Computed values

HfZr₅N₆ (C2/m, no. 12) / r2SCAN / B0: 266 GPa
As₂TeSe₂ (C2/m, no. 12) / rev-vdW-DF2 / formation energy per atom: -0.09 eV per atom